Calculations on WMoS2Se2 (P-6m2) (+3.6% biaxial strain in the (0001) plane, other dimensions held) with PBE+D3(BJ) yield an E_strain of 36.53 meV per atom and a mean in-plane stress (negative in compression) of 8.102 GPa.
Calculations on In4AlGaAs4Sb2 (P3m1) (uniaxial [1-100] strain of -2.4%) with PBEsol yield an E_strain of 3.406 meV per atom and a uniaxial normal stress (compression negative) of -1.677 GPa.
With PET-OMAD-S (machine-learned potential), we obtain for Nb2V2CN3 (Cm) (uniaxial [001] strain of -3%) an E_strain of 9.965 meV per atom and a uniaxial normal stress (compression negative) of -10.86 GPa.
Calculations on barium zirconium titanium oxide (Ba3ZrTi2O9) (Pmm2) (shear strain of +1.12% between the [100] and [010] directions) with rigid-ion Morse (force field) (remark: doubtful) yield an E_strain of 0.582 meV per atom and a tangential stress of 1.230 GPa.